| formula | system | functional | remark | shortest N_ads–Al_surf bond distance [angstrom] | shortest donor-H-to-acceptor distance in N-H···F hydrogen bonds from the adsorbate [angstrom] | largest Δr(C–N) upon adsorption [angstrom] | largest Δr(N–H) upon adsorption [angstrom] | largest Δr(C–C) upon adsorption [angstrom] |
|---|---|---|---|---|---|---|---|---|
| aniline adsorbed on AlN(0001), with three F for every four top Al atoms | undissociated, 1.00 molecules/nm² | r²SCAN+rVV10 | the slab has an unscreened polarization field; a bond of the surface opens | 1.97 | 2.17 | 0.042 | 0.022 | 0.022 |